DFT results

We ran mBEEF on a neutral Ga vacancy defect (site 3 of 4) in InGa₄As₄Sb (space group Cm) (30-atom supercell, referenced to the pure elements) (remark: doubtful: it includes the strain energy of another functional's geometry) and found that its formation energy is 3.6 eV.
When a neutral Pd vacancy defect (site 1 of 4) in Ca₃Pd₈Au (space group Cm) (36-atom supercell, referenced to the pure elements) is calculated with PET-OMAD-S (machine-learned potential), the formation energy is 1.2 eV.
When a neutral P vacancy defect (site 6 of 6) in Ga₇P₆Sb (space group R3m) (42-atom supercell, referenced to the pure elements) is calculated with PET-OMat-S (machine-learned potential), the formation energy is 2.9 eV.
We ran LDA on a neutral B vacancy in NiB (space group Cmcm) (24-atom cell, B-rich) and found that its formation energy is 0.3 eV.
We ran r2SCAN on a neutral O interstitial in SrGa2O4 (space group Ama2) (42-atom cell, from the pure elements) and found that its formation energy is 1.9 eV.
When a neutral Te-on-Se antisite defect (site 2 of 3) in In₂Ga₂Se₃Te (space group Cm) (48-atom supercell, referenced to the pure elements) is calculated with r2SCAN+D3(BJ), the formation energy is 0.6 eV.
We ran PET-OMAD-S (machine-learned potential) on a neutral Rh vacancy defect in YRh₂Zn₃ (space group P6/mmm) (36-atom supercell, referenced to the pure elements) and found that its formation energy is 1.6 eV.
We ran PBEsol on a neutral P-on-As antisite defect (site 2 of 3) in GaAl₅P₃As₃ (space group Pm) (24-atom supercell, referenced to the pure elements) and found that its formation energy is -0.3 eV.
We ran r2SCAN on a neutral K vacancy in K2Li3I5 (space group C2/m) (30-atom cell, from the pure elements) and found that its formation energy is 4.5 eV.
When a neutral Nb vacancy defect (site 2 of 2) in ordered Ta₀.₅Nb₀.₅P (space group Pc) (32-atom supercell, referenced to the pure elements) is calculated with r2SCAN+SOC (remark: doubtful: it includes the strain energy of another functional's geometry), the formation energy is 4.8 eV.
When a neutral Mg vacancy defect in BaMgSi (space group Pnma) (24-atom supercell, referenced to the pure elements) is calculated with r2SCAN, the formation energy is 1.7 eV.
When a neutral Nb vacancy defect in HfNbO₄ (space group P-42₁m) (24-atom supercell, referenced to the pure elements) is calculated with PBEsol (remark: doubtful: a missing or small moment may come from starting with too little spin, or none), the formation energy is 4.3 eV.
When a neutral Sn vacancy defect (5-fold site) in Ba₂Mg₄Sn₃Ge (space group P-4m2) (30-atom supercell, referenced to the pure elements) is calculated with r2SCAN+rVV10 (remark: doubtful: it includes the strain energy of another functional's geometry), the formation energy is 2.1 eV.
When a neutral Li interstitial defect in K₅AuI₄ (space group I4/mmm) (30-atom supercell, referenced to the pure elements) is calculated with optB88-vdW (remark: doubtful: it includes the strain energy of another functional's geometry), the formation energy is 0.8 eV.
When a neutral Cl self-interstitial in RhTe₆Cl₃ (space group R-3c) (40-atom supercell, referenced to the pure elements) is calculated with PET-MAD-S 1.6 (machine-learned potential) (remark: doubtful: it includes the strain energy of another functional's geometry), the formation energy is 0.0 eV.
When a neutral O interstitial in K4Ta3NbO12 (space group Im-3m) (40-atom cell, from the pure elements) is calculated with SevenNet-0 (machine-learned potential), the formation energy is 1.7 eV.
When a neutral Sr vacancy (site 4 of 4) in Sr3Mg2 (space group P4/mmm) (40-atom cell, Mg-rich) is calculated with MS1 (remark: doubtful: it includes the strain energy of another functional's geometry), the formation energy is 1.3 eV.
When a neutral Ru-on-Co antisite defect in MgRuCoSi (space group F-43m) (32-atom supercell, referenced to the pure elements) is calculated with HSE06 (remark: doubtful: it includes the strain energy of another functional's geometry), the formation energy is -0.4 eV.
When a neutral S vacancy defect in SrLaAuSTe₂ (space group Cmcm) (36-atom supercell, referenced to the pure elements) is calculated with r2SCAN+D3(BJ)-ATM, the formation energy is 2.6 eV.
We ran LDA on a neutral Se-on-Ge antisite defect (site 5 of 7) in Ge₇S₃Se₂Te₂ (space group Cm) (42-atom supercell, referenced to the pure elements) (remark: doubtful: it includes the strain energy of another functional's geometry) and found that its formation energy is 0.8 eV.
When a neutral Ga-on-Cu antisite defect in Pd₆CuGa (space group P4/mmm) (32-atom supercell, referenced to the pure elements) is calculated with PBEsol, the formation energy is -1.6 eV.
We ran HSE06 on a neutral vanadium vacancy defect in VW₂CN₂ (space group P-6m2) (24-atom supercell, referenced to the pure elements) (remark: doubtful: it includes the strain energy of another functional's geometry) and found that its formation energy is 3.0 eV.
When a neutral Se-on-S antisite defect in Pb₇S₂Se₂Te₃ (space group C2/m) (42-atom supercell, referenced to the pure elements) is calculated with PET-OMAD-S (machine-learned potential), the formation energy is 0.0 eV.
We ran PET-OMat-S (machine-learned potential) on a neutral Ga vacancy in GaAl3P3Sb (space group P3m1) (32-atom cell, from the pure elements) and found that its formation energy is 3.4 eV.